Computed values

Calculations on C16H16BFeP in P-1 with r²SCAN+rVV10 yield an average net Bader charge per Fe atom of 0.83 e, an average net Bader charge per B atom of 1.72 e, an average net Bader charge per C atom of -0.22 e, an average net Bader charge per P atom of 1.71 e and an average net Bader charge per H atom of -0.05 e.
With r²SCAN, we obtain for SnAu3Pd4 in I4/mmm a bulk modulus B0 of 162 GPa.
With r²SCAN, we obtain for ZrTaGaC in P-6m2 an EFG Vzz (Zr) of 3.14 ×10²¹ V/m², a zirconium electric field gradient (EFG) asymmetry parameter of 0.00, an unsigned quadrupole coupling constant (QCC) of Zr of 13.4 MHz, a position of the highest-frequency peak in the zirconium NQR spectrum of 4.01 MHz, an EFG Vzz (Ta) of 3.75 ×10²¹ V/m² and a tantalum electric field gradient (EFG) asymmetry parameter of 0.00.
Calculations on In3Sr in Pmmn with r²SCAN yield a DOS at the Fermi level of 0.37 per eV per atom.